Simulation summary

compound; symmetry; case; functional; average nearest-neighbor distance ⟨dNN⟩ [Å]; vertical distance between the film's topmost and bottommost nuclei [Å]; min. internuclear distance [Å]
rhombohedral PtTe (10-11) surface; R-3m; film thickness 10.1 Å; DFT-PBEsol; 2.570; 10.61; 2.561